Computed values

At the DFT (PBEsol) level, Sr5InGe2 (Fmmm) shows an electronic density of states near the Fermi level (within about 0.4 eV) of 0.758 states/eV per atom.
At the hybrid DFT (HSE06) level, a free-standing 2D crystal of PtV2Te6 shows an electronic density of states near the Fermi level (within about 0.4 eV) of 0.214 states/eV per atom, a spin polarization ratio near the Fermi energy of -0.81 % and a max. atomic spin moment ms of 1.974 μ_B.
According to DFT (r2SCAN), Cr at the Fe position (CrFe) in D019 Fe3Ga (1 in 18) (remark: doubtful) has an electronic density of states near the Fermi level (within about 0.4 eV) of 0.605 states/eV per atom, a spin polarization ratio near the Fermi energy of -38.27 %, a total spin moment per cell of 39.44 μ_B and a max. atomic spin moment ms of 3.123 μ_B.
At the hybrid DFT (HSE06) level, Hg at the Mg position (HgMg) in Mg2WPd9 (P4/mmm, tetragonal) (1 in 8) shows an electronic density of states near the Fermi level (within about 0.4 eV) of 0.359 states/eV per atom.
At the HSE06+D3(BJ) level, TaW3S3Se5 (Pm, monoclinic) shows an electronic density of states near the Fermi level (within about 0.4 eV) of 0.228 states/eV per atom.
At the BLYP level, SrIr4Zn8 (C2/m) shows an electronic density of states near the Fermi level (within about 0.4 eV) of 0.386 states/eV per atom.
At the TASK level, Ta4Nb3 (C2/m) shows an electronic density of states near the Fermi level (within about 0.4 eV) of 1.234 states/eV per atom.
At the mBEEF level, Li at the W position (LiW) in WAl5 (P6322, hexagonal) (1 in 8) shows an electronic density of states near the Fermi level (within about 0.4 eV) of 0.231 states/eV per atom.
According to DFT (r2SCAN), neutral antisite Cu on the Ir sublattice (CuIr) in Ru3IrCu2Al6 (P4mm, tetragonal) (48-atom cell) has an electronic density of states near the Fermi level (within about 0.4 eV) of 0.422 states/eV per atom.
According to optB86b-vdW, L12 Ni3Sn (Pm-3m) has an electronic density of states near the Fermi level (within about 0.4 eV) of 0.851 states/eV per atom.
According to DFT (PBEsol), Ir at the Al position (IrAl) in B2 CoAl (Pm-3m, cubic) (1 in 16) has an electronic density of states near the Fermi level (within about 0.4 eV) of 0.683 states/eV per atom.
At the DFT (r2SCAN) level, a neutral missing Ir atom (VIr) in IrPt7 (Fm-3m, cubic) (32-atom cell) shows an electronic density of states near the Fermi level (within about 0.4 eV) of 1.488 states/eV per atom.
According to MS1, Sc5SiS4 (I4/m, tetragonal) has an electronic density of states near the Fermi level (within about 0.4 eV) of 0.401 states/eV per atom.
According to MS-PBEl, Sc6PTe3Se2 (C2/m, monoclinic) has an electronic density of states near the Fermi level (within about 0.4 eV) of 0.442 states/eV per atom.
At the OFR2 level, neutral antisite Hf on the Ir sublattice (HfIr) in Hf2IrAl3 (R-3m, rhombohedral) (24-atom cell) shows an electronic density of states near the Fermi level (within about 0.4 eV) of 0.718 states/eV per atom.
According to DFT (PBEsol), Sr substituting for La in LaCoSi3 (I4mm) (1 in 5) has an electronic density of states near the Fermi level (within about 0.4 eV) of 0.353 states/eV per atom.